HgSnSe (P3m1, #156) by r2SCAN + SOC (remark: The undoped crystal's own electrons and holes change the coefficient by 10 μV/K or more up to 10²⁰ per cm³ at 300 K, up to 10²¹ at 600 K and up to 10²¹ at 900 K, and the second set's often at heavier doping and lower temperature too. Those values, of which some even have their sign reversed, hang on the overlap, and on giving electrons and holes the same relaxation time. r2SCAN can close a real gap. HSE06 gives these bands no gap) → intrinsic carrier density at room temperature 2.5e+20 cm⁻³, intrinsic carrier density at 600 K 3e+20 cm⁻³, intrinsic carrier density at 900 K 3.7e+20 cm⁻³